Simulation summary

| formula | system | functional | remark | result |
|---|---|---|---|---|
| rs-Al0.75Sc0.25N doped with 2.08 cation% Hf and 2.08 anion% C | relaxed lattice parameters and positions (zero stress), one Al35Sc12HfCN47 SQS, no configurational averaging | r2SCAN+rVV10 | not checked against measurements | a lattice parameter 4.189 Å |
| layered hexagonal (held flat) Al0.75Sc0.25N with Si on 6.25% of the cation sites and compensating vacancies on 2.08% of the cation sites | clamped to the wurtzite phase's (0001) plane at +2% biaxial strain, one quasi-random Al32Sc12Si3N48 cell | DFT (PBEsol) | not checked against measurements | a lattice parameter 3.283 Å; c-axis lattice parameter 4.375 Å |